r2SCAN with HSE06 band edges gives the point defect Mn(Na) in NaKS in Pnma (under the most favorable growth conditions for the defect) (remark: further charges may be stable) a formation energy (charge +3, Fermi level at VBM) of -1.24 eV.
r2SCAN+rVV10 with HSE06 band edges predicts that the point defect Cl(O) in ilmenite SnTiO3 (under the most favorable growth conditions for the defect) (remark: further charges may be stable) has a formation energy with the Fermi level at midgap of 1.05 eV.